* SnCd3S2Se2 in P3m1, on the lattice of Cd3ZnS2Se2: HSE calculated VBM–CBM gap 1.41 eV
* ReWSe4 in P2_1/m, at 6 GPa: vdW-DF-cx calculated VBM–CBM gap 0.00 eV
* Cd3Mg3S5Se in P3m1: HSE06@PBE calculated VBM–CBM gap 2.07 eV
* Zr2SrPbO6 in Fm-3m, on the lattice of PbSrTi2O6: LAK calculated VBM–CBM gap 4.34 eV